First-principles data

[DFT-r2SCAN] w-BN: lowest Γ-point phonon frequency excluding acoustic modes (imaginary reported as negative) = 485.8 cm-1
[DFT-PBE] orthorhombic tridymite (SiO2) (C2221), +2.4% uniaxial strain along [100]: lowest Γ-point phonon frequency excluding acoustic modes (imaginary reported as negative) = -36.83 cm-1, orientationally averaged electronic relative permittivity εr,∞ = 2.148, orientationally averaged refractive index in the long-wavelength limit = 1.466 [measured: unstrained SiO2 (amorphous): electronic permittivity = 2.13; unstrained SiO2 (quartz, P3121): refractive index = 1.54 (at 633 nm)]
[PBE+D3(BJ)] CdI2-type HfSe2, biaxially strained by +0.8% in the (0001) plane: lowest Γ-point phonon frequency excluding acoustic modes (imaginary reported as negative) = 94.94 cm-1
[PET-OMAD-S (machine-learned potential)] YScAlN3 (C2/m): lowest Γ-point phonon frequency excluding acoustic modes (imaginary reported as negative) = -213.5 cm-1